Computed values

Ti2Ru3Ga in P4/mmm, neutral Ti vacancy, 24-atom cell, from the pure elements by BEEF-vdW (remark: doubtful: it includes the strain energy of another functional's geometry) → E_f 4.5 eV
Ga3In5P4As4 in R3m, No. 160, V_P⁰ (site 2 of 4), supercell size: 48 atoms, reference: pure elements by DFT-HSE06 (remark: doubtful: it includes the strain energy of another functional's geometry) → E_f 3.2 eV